Calculated properties

1. ordered AuBr0.5I0.5, sheet: HSE06 hybrid DFT (remark: doubtful) conduction band minimum below the vacuum level 2.6 eV
2. zinc-blende ZnPo, (110) slab, 20.0 Å thick layer: HISS conduction band minimum below the vacuum level 4.1 eV
3. Sc2SbBi (Pbcm, no. 57), (100) slab, 8.3 Å thick layer: HSE06 hybrid DFT (remark: doubtful) conduction band minimum below the vacuum level 4.2 eV
4. AlB3P2As2 (P3m1, no. 156), (11-20) slab, 8.4 Å thick layer: r2SCAN meta-GGA conduction band minimum below the vacuum level 4.5 eV
5. cadmium iodide (CdI2), substitutional mercury on the cadmium site in a sheet, 1 of 12 replaced: r2SCAN meta-GGA conduction band minimum below the vacuum level 4.4 eV
6. GaAlNP (P3m1, no. 156), (11-20) slab, 7.0 Å thick layer: PBEsol+D3(BJ) conduction band minimum below the vacuum level 4.3 eV
7. barium orthosilicate (Ba2SiO4) (P2_1/m, no. 11), (010) slab, 11.4 Å thick layer: DFT (PBEsol) conduction band minimum below the vacuum level 1.6 eV
8. ordered PbSe0.5Te0.5 (P2/m, no. 10), (110) slab, 3.8 Å thick layer: DFT (PBEsol) conduction band minimum below the vacuum level 3.9 eV
9. Cd2Hg3STe4 (Cm, no. 8), (010) slab, 6.8 Å thick layer: DFT (PBEsol) conduction band minimum below the vacuum level 4.1 eV
10. K3BAs2 (C2/c, no. 15), (110) slab, 19.0 Å thick layer: DFT-LDA conduction band minimum below the vacuum level 2.0 eV
11. Rb2ZrBr6 (Fm-3m, no. 225), (111) slab, 12.3 Å thick layer: r2SCAN+rVV10 conduction band minimum below the vacuum level 3.5 eV
12. ordered Hg0.5Zn0.5Te (Pna2_1, no. 33), (100) slab, 11.5 Å thick layer: vdW-DF-C09 conduction band minimum below the vacuum level 4.1 eV
13. BiF2Cl (Cmcm), (001) surface, 14.3 Å film: vdW-DF3-opt1 conduction band minimum below the vacuum level 4.9 eV
14. Mg2Zn3Se2Te3 (R3m), (11-20) surface, 8.5 Å film: r2SCAN meta-GGA conduction band minimum below the vacuum level 3.3 eV
15. SrAs (Immm, no. 71), (100) slab, 6.9 Å thick layer: HISS conduction band minimum below the vacuum level 2.8 eV
16. Cd2Zn3S3Se2 (Imm2, no. 44), (100) slab, 7.9 Å thick layer: DFT (PBEsol) conduction band minimum below the vacuum level 4.0 eV
17. Ge3S2I2 (C2/m), sheet, 1 layer: DFT-LDA conduction band minimum below the vacuum level 4.4 eV
18. Ga5N2PAs2 (R3m, no. 160), (11-20) slab, 3.6 Å thick layer: HSEsol conduction band minimum below the vacuum level 3.3 eV
19. Cd4SSe2Te (I-42m, no. 121), (100) slab, 9.2 Å thick layer: HSE06 hybrid DFT (remark: doubtful: the cell's symmetry or starting geometry may have kept it from a lower structure) conduction band minimum below the vacuum level 3.9 eV
20. LiAlP2S6 (C2/c, no. 15), sheet, 2 ML: HSE06+D3 conduction band minimum below the vacuum level 3.2 eV
21. RhNbO4 (P2/c, no. 13), (001) slab, 12.8 Å thick layer: r2SCAN+D3(BJ) conduction band minimum below the vacuum level 5.5 eV
22. Al2NP (Cm), (010) surface, 5.2 Å film: DFT-LDA conduction band minimum below the vacuum level 4.5 eV
23. In4AlP4Sb (Imm2), (010) surface, 8.4 Å film: DFT-LDA conduction band minimum below the vacuum level 4.2 eV
24. zinc selenide (ZnSe) (Pmmn, no. 59), (010) slab, 6.1 Å thick layer: mBEEF conduction band minimum below the vacuum level 3.8 eV; vs measured: ZnSe (cubic, F-43m): electron affinity = 4.09 eV